r2SCAN+rVV10 gives Ca5Sb3O [I4/mcm] a plasma frequency of 2.20 eV, a rms Fermi velocity of 3.97 ×10⁵ m/s, a resistivity times mean free path of 44.0 ×10⁻¹⁶ Ω m², a lowest plasma frequency of 0.21 eV, a highest plasma frequency of 2.69 eV and a resistivity times mean free path along best axis of 29.5 ×10⁻¹⁶ Ω m².

DFT-r2SCAN gives AuRhNiZr [Pmmm] a plasma frequency of 2.60 eV, a rms Fermi velocity of 5.18 ×10⁵ m/s, a resistivity times mean free path of 45.7 ×10⁻¹⁶ Ω m², a lowest plasma frequency of 2.42 eV, a highest plasma frequency of 2.80 eV and a resistivity times mean free path along best axis of 41.4 ×10⁻¹⁶ Ω m².

r2SCAN+U gives Ba3PbFe2O9 [P-3m1] a plasma frequency of 2.03 eV, a rms Fermi velocity of 3.94 ×10⁵ m/s, a resistivity times mean free path of 49.6 ×10⁻¹⁶ Ω m², a lowest plasma frequency of 2.01 eV, a highest plasma frequency of 2.04 eV and a resistivity times mean free path along best axis of 49.1 ×10⁻¹⁶ Ω m².

DFT-r2SCAN gives Rh6EuSi4 [P-6m2] a plasma frequency of 2.96 eV, a rms Fermi velocity of 2.87 ×10⁵ m/s, a resistivity times mean free path of 20.3 ×10⁻¹⁶ Ω m², a lowest plasma frequency of 2.84 eV, a highest plasma frequency of 3.18 eV and a resistivity times mean free path along best axis of 18.7 ×10⁻¹⁶ Ω m².

DFT-r2SCAN predicts that TiHfCSe [P-3m1] has a plasma frequency of 2.57 eV, a rms Fermi velocity of 4.59 ×10⁵ m/s, a resistivity times mean free path of 37.1 ×10⁻¹⁶ Ω m², a lowest plasma frequency of 1.99 eV, a highest plasma frequency of 2.81 eV and a resistivity times mean free path along best axis of 30.9 ×10⁻¹⁶ Ω m².

DFT-r2SCAN gives La4Sb3O4 [Amm2] a plasma frequency of 2.71 eV, a rms Fermi velocity of 7.17 ×10⁵ m/s, a resistivity times mean free path of 50.4 ×10⁻¹⁶ Ω m², a lowest plasma frequency of 0.32 eV, a highest plasma frequency of 3.53 eV and a resistivity times mean free path along best axis of 29.8 ×10⁻¹⁶ Ω m².

DFT-r2SCAN gives Zr3SrN4 [P63/mmc] a plasma frequency of 4.32 eV, a rms Fermi velocity of 6.45 ×10⁵ m/s, a resistivity times mean free path of 17.8 ×10⁻¹⁶ Ω m², a lowest plasma frequency of 3.57 eV, a highest plasma frequency of 4.66 eV and a resistivity times mean free path along best axis of 15.1 ×10⁻¹⁶ Ω m².

DFT-r2SCAN gives NiZn2Al [Pmmn] a plasma frequency of 6.25 eV, a rms Fermi velocity of 8.14 ×10⁵ m/s, a resistivity times mean free path of 11.1 ×10⁻¹⁶ Ω m², a lowest plasma frequency of 5.17 eV, a highest plasma frequency of 7.23 eV and a resistivity times mean free path along best axis of 8.96 ×10⁻¹⁶ Ω m².

DFT-r2SCAN gives ordered LaGe1.5Si0.5 [Fmmm] a plasma frequency of 4.34 eV, a rms Fermi velocity of 5.67 ×10⁵ m/s, a resistivity times mean free path of 16.4 ×10⁻¹⁶ Ω m², a lowest plasma frequency of 2.86 eV, a highest plasma frequency of 5.70 eV and a resistivity times mean free path along best axis of 10.6 ×10⁻¹⁶ Ω m².

DFT-r2SCAN gives Sn3Nb2Y4C3 [C2/c] a plasma frequency of 2.42 eV, a rms Fermi velocity of 3.34 ×10⁵ m/s, a resistivity times mean free path of 29.8 ×10⁻¹⁶ Ω m², a lowest plasma frequency of 1.54 eV, a highest plasma frequency of 2.96 eV and a resistivity times mean free path along best axis of 20.8 ×10⁻¹⁶ Ω m².

DFT-r2SCAN predicts that SrAg9Al2 [I41/amd] has a plasma frequency of 4.10 eV, a rms Fermi velocity of 5.78 ×10⁵ m/s, a resistivity times mean free path of 18.8 ×10⁻¹⁶ Ω m², a lowest plasma frequency of 3.93 eV, a highest plasma frequency of 4.42 eV and a resistivity times mean free path along best axis of 16.5 ×10⁻¹⁶ Ω m².

DFT-r2SCAN gives GaAuAg2Y4 [R-3m] a plasma frequency of 3.54 eV, a rms Fermi velocity of 4.22 ×10⁵ m/s, a resistivity times mean free path of 17.8 ×10⁻¹⁶ Ω m², a lowest plasma frequency of 3.48 eV, a highest plasma frequency of 3.57 eV and a resistivity times mean free path along best axis of 17.6 ×10⁻¹⁶ Ω m².

DFT-r2SCAN predicts that Cu3Pd3Fe2 [Immm] has a plasma frequency of 5.35 eV, a rms Fermi velocity of 5.38 ×10⁵ m/s, a resistivity times mean free path of 11.5 ×10⁻¹⁶ Ω m², a lowest plasma frequency of 4.81 eV, a highest plasma frequency of 6.03 eV and a resistivity times mean free path along best axis of 9.03 ×10⁻¹⁶ Ω m².

DFT-r2SCAN predicts that Ni3LiGe [Cmcm] has a plasma frequency of 4.75 eV, a rms Fermi velocity of 4.56 ×10⁵ m/s, a resistivity times mean free path of 10.7 ×10⁻¹⁶ Ω m², a lowest plasma frequency of 4.09 eV, a highest plasma frequency of 5.41 eV and a resistivity times mean free path along best axis of 9.03 ×10⁻¹⁶ Ω m².

DFT-r2SCAN gives Zn4Sc3Ca [P4/mmm] a plasma frequency of 4.08 eV, a rms Fermi velocity of 4.54 ×10⁵ m/s, a resistivity times mean free path of 14.1 ×10⁻¹⁶ Ω m², a lowest plasma frequency of 3.33 eV, a highest plasma frequency of 4.40 eV and a resistivity times mean free path along best axis of 12.1 ×10⁻¹⁶ Ω m².

DFT-r2SCAN gives GaAg3Ca4 [P4/mmm] a plasma frequency of 5.44 eV, a rms Fermi velocity of 6.75 ×10⁵ m/s, a resistivity times mean free path of 12.9 ×10⁻¹⁶ Ω m², a lowest plasma frequency of 4.63 eV, a highest plasma frequency of 5.80 eV and a resistivity times mean free path along best axis of 10.9 ×10⁻¹⁶ Ω m².